Calculated properties

Cs2SrMnI2Br4 [I4/mmm] | DFT-PBEsol (remark: doubtful: the cell and its end members may not have kept one structure) | enthalpy of mixing ΔH_mix from the Fm-3m end members Cs2SrMnBr6 and Cs2SrMnI6 5.094 meV atom⁻¹